First-principles data

compound; symmetry; method; result
CsPbSeF; R-3m; HSE06 hybrid DFT; "calculated direct band gap 2.57 eV; bandgap calculated with spin–orbit coupling (SOC) 1.54 eV; calculated lowest direct energy gap with spin–orbit effects 1.72 eV"
LiInSnO4; Imma; HSE06 hybrid DFT; "calculated direct band gap 3.89 eV; bandgap calculated with spin–orbit coupling (SOC) 3.87 eV; calculated lowest direct energy gap with spin–orbit effects 3.89 eV"
KWCl6; C2/c; HSE06 hybrid DFT; calculated direct band gap 1.38 eV
CsTlBe2F8; C2/m; HSE06 hybrid DFT; "calculated direct band gap 5.44 eV; bandgap calculated with spin–orbit coupling (SOC) 5.36 eV; calculated lowest direct energy gap with spin–orbit effects 5.42 eV"
Sr2BiTaO6; P4mm; HSE06 hybrid DFT; "calculated direct band gap 3.32 eV; bandgap calculated with spin–orbit coupling (SOC) 2.19 eV; calculated lowest direct energy gap with spin–orbit effects 2.32 eV"
Ba2Zr3O8; C2/m; HSE06 hybrid DFT; "calculated direct band gap 5.69 eV; bandgap calculated with spin–orbit coupling (SOC) 5.46 eV"
Na5NpS5; C2/m; r2SCAN meta-GGA; "calculated direct band gap 1.00 eV; bandgap calculated with spin–orbit coupling (SOC) 0.70 eV"
TlAgCa2Cl6; R3; HSE06 hybrid DFT; "calculated direct band gap 4.99 eV; bandgap calculated with spin–orbit coupling (SOC) 4.77 eV; calculated lowest direct energy gap with spin–orbit effects 4.81 eV"